Computed values

Zr2Ge (I4/mcm) by DFT (PBEsol) → crystal density 7.27 g/cm³, energy relative to competing phases -22 meV atom⁻¹, electronic density of states at the Fermi level N(E_F) 0.49 per eV per atom
BaGeHgS4 (#40) by r2SCAN+rVV10 → crystal density 4.83 g/cm³, cohesive energy per atom 3.81 eV/atom